Simulation summary

formula & space group & functional & rigidity modulus [GPa] & tensile modulus [GPa] & measured \\
\hline
trigonal PtTe₅ & P-3m1, no. 164 & r2SCAN+D4 & 21 & 52 & - \\
hexagonal Ga₂HgTe₂ & P-6m2, no. 187 & DFT (r2SCAN) & 11 & 27 & - \\
rhombohedral Mg₃H₄O & R-3m, no. 166 & r2SCAN+rVV10 & 22 & 54 & - \\
rhombohedral Ta₄HfC₃ & R-3m, no. 166 & DFT (r2SCAN) & 161 & 403 & - \\
trigonal NbTa₅C₃ & P31m, no. 157 & DFT (r2SCAN) & 145 & 368 & - \\
Pt2SiS6 & R-3 & r2SCAN+rVV10 & 33 & 80 & - \\
monoclinic AlGaLaN₃ & Cc, no. 9 & DFT (r2SCAN) & 67 & 176 & - \\
trigonal MgGeTeO₆ & P312, no. 149 & DFT (r2SCAN) & 148 & 361 & - \\
Cu3O2(BO3) & P21/c & r2SCAN+U & 46 & 115 & - \\
trigonal Th₂CH₂ & P-3m1, no. 164 & r2SCAN+D4 & 58 & 151 & - \\
PtIrTeSe3 & P2/m & DFT (r2SCAN) & 36 & 93 & - \\
tetragonal SnPd₃Mg₆ & P4/mmm, no. 123 & DFT (r2SCAN) & 19 & 51 & - \\
orthorhombic In₄Ba₅Sb₆ & Pmmn, no. 59 & r2SCAN+rVV10 & 23 & 57 & - \\
trigonal ThCrAsO₆ & P-31c, no. 163 & r2SCAN+U & 76 & 203 & - \\
rhombohedral NiV₃Zr₂ & R-3m, no. 166 & DFT (r2SCAN) & 51 & 134 & - \\
orthorhombic Ga₂Sc₂Sr₃BaO₁₀ & Ama2, no. 40 & DFT (r2SCAN) & 49 & 127 & - \\
tetragonal TaAuAg₂Te₄ & P-42m, no. 111 & r2SCAN+rVV10 & 12 & 32 & - \\
monoclinic InHg₂Ag₃ & P2/c, no. 13 & DFT (PBEsol) & 23 & 65 & - \\
monoclinic Al₃GaN₄ & Cm, no. 8 & DFT (r2SCAN) & 127 & 317 & - \\
cubic AlAuZr & F-43m, no. 216 & DFT (r2SCAN) & 60 & 156 & - \\
rhombohedral MoWS₄ & R3m, no. 160 & r2SCAN+rVV10 & 40 & 99 & - \\
Sc6O4Se5 & C2/m & r2SCAN+rVV10 & 38 & 101 & - \\
rhombohedral Th₄Nd₃N₇ & R3, no. 146 & DFT (r2SCAN) & 92 & 234 & - \\
monoclinic Nb₂Ti & P2₁/m, no. 11 & r2SCAN+rVV10 & 36 & 101 & - \\
rhombohedral Mo₂TaHfC₄ & R-3m, no. 166 & DFT (r2SCAN) & 215 & 528 & - \\
tetragonal In₂CsSbAs & I4mm, no. 107 & DFT (r2SCAN) & 7 & 19 & - \\
cubic Bi₂Pd & Fm-3m, no. 225 & r2SCAN+rVV10 & 23 & 62 & - \\
orthorhombic NiSr₂O₃ & Immm, no. 71 & DFT (r2SCAN) & 70 & 175 & - \\
tetragonal Cu₂KSe₂ & I4/mmm, no. 139 & DFT (r2SCAN) & 16 & 42 & - \\
Ti & R-3m & r2SCAN+D4 & 48 & 127 & Ti (P63/mmc): shear modulus = 44.8 GPa (polycrystal, 298 K), Young's modulus = 120 GPa (typical value) \\
orthorhombic VB₄ & Immm, no. 71 & DFT (r2SCAN) & 247 & 565 & - \\
Ni2In2GaSnO8 & Cm & DFT (r2SCAN) & 50 & 136 & - \\